Simulation summary

LDA gives a neutral Te vacancy in a sheet of Ti2SiAsTe2 (24-atom cell, from the pure elements) (remark: doubtful: it includes the strain energy of another functional's geometry) a formation enthalpy of 2.72 eV. WC predicts that lead substituting for aluminum (PbAl) in AlNb2C MAX phase [No. 194] (substitution level 1/8) (remark: doubtful: it includes the strain energy of another functional's geometry) has an energy of substitution of 1.15 eV. HSE predicts that a neutral C interstitial in Zr4AuSnC2 [P-6m2] (32-atom cell, from the pure elements) (remark: doubtful: it includes the strain energy of another functional's geometry) has a formation enthalpy of 1.06 eV. r²SCAN gives LuYCl6 [No. 225] (remark: doubtful) a directional harmonic mean hole mass ⟨1/m_h*⟩⁻¹ of 1.846 m₀. HSE gives germanium substituting for gallium (GeGa) in GaNaTe2 [No. 122] (substitution level 1/8) a computed max. energy gap near E_F of 0.886 eV, a computed energy separation between the highest filled and lowest empty states of 0.508 eV, a total magnetic moment per cell of 1 Bohr magnetons and a highest spin magnetic moment among all atomic sites of 0.121 Bohr magnetons. GGA-PBEsol predicts that a (100)-oriented Al2Ga3InP6 surface [No. 5] (17.6 Å thick film) has a computed minimum direct band gap of 1.011 eV. HSE gives In2GaBP4 [Pm] a computed max. energy gap near E_F of 0.888 eV and a computed energy separation between the highest filled and lowest empty states of 0.888 eV. GGA-PBEsol gives copper substituting for iron (CuFe) in Fe2B [No. 140] (substitution level 1/16) a density of electronic states g(E) within roughly 0.4 eV on either side of the Fermi level of 0.854 states/eV per atom, a spin polarisation of the electronic states near the Fermi level of -10.35 %, a total magnetic moment per cell of 24.49 Bohr magnetons and a highest spin magnetic moment among all atomic sites of 1.804 Bohr magnetons. GGA-PBEsol predicts that selenium substituting for oxygen (SeO) in Bi2SrO6 [No. 162] (substitution level 1/18) has a computed max. energy gap near E_F of 0.346 eV and a computed energy separation between the highest filled and lowest empty states of 0.346 eV. As measured, undoped Bi2SrO6 (PbSb2O6 type, P-31m) has a band gap of 1.93 eV. GGA-PBEsol gives Ni8Co3Fe [No. 162] (remark: without LO-TO splitting) an ω_max(Γ) of 305 cm-1. vdW-DF-C09 gives Pt3TeSe2S3 [Cm] (remark: doubtful: it includes the strain energy of another functional's geometry) a ΔE_mix vs. Cm Pt3TeS5 and Cm Pt3TeSe5 of -1.086 meV/atom. GGA-PBEsol gives a neutral vacant lanthanum site (VLa) in La2TeH4 [No. 166] (supercell of 49 atoms) a computed max. energy gap near E_F of 1.797 eV and a computed energy separation between the highest filled and lowest empty states of 0.000 eV. GGA-PBEsol predicts that zirconium substituting for scandium (ZrSc) (next to 1 Co and 7 Ir) in CoIr2Sc3 [No. 164] (5.56% Zr doping) has a lattice parameter a of 4.479 Å, a cell length c of 10.95 Å, a doped-site bond distance d_avg, averaged over the 8 nearest neighbours of 2.736 Å and a volume change per atom of 0.640 %. r²SCAN+SOC predicts that Cd2Th [No. 191] has a volume of 25.5 A^3/atom. HSE06+D3 predicts that an ultrathin sheet of Al2S2Se [No. 12] (layer number N = 1) has a computed minimum direct band gap of 3.698 eV. HSE predicts that rhenium substituting for magnesium (ReMg) in orthorhombic MgSiN2 (25% Re doping) (remark: doubtful: two programs disagree under PBEsol) has a highest spin magnetic moment among all atomic sites of 0.474 Bohr magnetons. GGA-PBEsol gives a neutral Ti interstitial in Ti3N [R-3c] (32-atom cell, Ti-rich) a formation enthalpy of 3.94 eV. MACE-MPA-0 (machine-learned potential) gives a (11-20)-oriented ZnBeMgTe3 surface [No. 156] (8.5 Å thick film) a surface energy per unit area of 0.20 J m⁻². LDA gives a (110)-oriented Al4CuNi5 surface [No. 123] (8.1 Å thick film) (remark: doubtful: it includes the strain energy of another functional's geometry) a surface energy per unit area of 2.02 J m⁻². DD-r²SCANH predicts that the neutral tin self-interstitial (Sn_i) in SnGe4O9 [No. 5] (supercell of 28 atoms) (remark: doubtful) has a computed max. energy gap near E_F of 1.209 eV. r²SCAN predicts that a neutral vacant rubidium site (VRb) in HfAg2RbCsSe4 [No. 3] (supercell of 36 atoms) has an average nearest-neighbor outward relaxation at the defect site of -0.025 Å and a maximum host-atom displacement Δr_max of 0.217 Å. DD-r²SCANH gives Mn substituting for Al (site 4 of 4) in kyanite (Al2SiO5) [P-1] (1 in 8) a computed max. energy gap near E_F of 5.513 eV, a computed energy separation between the highest filled and lowest empty states of 5.513 eV, a total magnetic moment per cell of 4 Bohr magnetons and a highest spin magnetic moment among all atomic sites of 3.545 Bohr magnetons. Experiment gives undoped Al2SiO5 (kyanite, P-1) a band gap of 9.4 eV (300 K, normal-incidence specular reflectance). rVV10 predicts that Sb substituting for Sn in SnPt2S4Se2 [P3m1] (1 in 4) has a computed energy separation between the highest filled and lowest empty states of 0.000 eV. TM gives a (010)-oriented Ag2GeSTe2 surface [No. 36] (10.9 Å thick film) an ionization potential (IP) of 5.09 eV.